First-principles data

When Fe1 Ga1 Mn4 (space group C2/m) is calculated with HSEsol, the density of states within about 0.4 eV of the Fermi level is 0.469 states/eV per atom, the spin polarisation near the Fermi level is -46.97 % and the largest spin moment on one atom is 4.124 μB. When Ga1 Gd3 O1 (space group Pm-3m) is calculated with PBEsol (remark: not the ground state), the density of states within about 0.2 eV of the Fermi level is 1.025 states/eV per atom, the spin polarisation near the Fermi level is -51.34 %, the shear modulus (Hill average) is 50.10 GPa, the Young's modulus (Hill average) is 126.0 GPa, the elastic constant C11 is 173.3 GPa and the elastic constant C12 is 43.27 GPa. When As1 I1 Mg2 (space group R3m) is calculated with r²SCAN, the formation energy is -0.9 eV/atom. When As2 Cr1 Hf1 (space group P-3m1) (+2% (0001) biaxial strain, out-of-plane dimension fixed) is calculated with r²SCAN, the magnetic moment is 0.0 μB/atom. When ZnSiAs2 (space group I-42d) (on the lattice of ZnSiP2) is calculated with PBEsol, the calculated smallest direct gap is 0.706 eV. Measurements on unstrained ZnSiAs2 (chalcopyrite, I-42d) find a smallest direct gap of 2.12 eV (300 K, A transition, pseudodirect material). When Ag3 Sc2 (space group I4/mmm) (under 10 GPa pressure) is calculated with r²SCAN, the volume is 18 Å³/atom. When Ag2InGaSeTe3 (space group P1) (at 2 GPa) is calculated with HISS+SOC, the calculated smallest direct gap is 1.414 eV. When Sr1 Zn1 (space group Cmcm) is calculated with r²SCAN, the electron-phonon coupling constant λ is 0.558 and the electrons' mean free path at 300 K is 5.011 nm.